Calculated properties

We ran r2SCAN on Li₂Pt₂Ti₂O₉ (P3̄c1, #165) (face: (0 0 1)) and found that its share of the equilibrium shape on {0001} is 68 %.